{"compound": "Mn2FeGa", "space_group": "F-43m", "system": "(110) surface, 6.0 Å film", "method": "HISS", "remark": "doubtful", "work function Φ [eV]": 4.56}
{"compound": "IrRhCoAl3", "space_group": "P4mm", "system": "(110) surface, 8.3 Å film", "method": "GGA-PBEsol", "work function Φ [eV]": 5.01}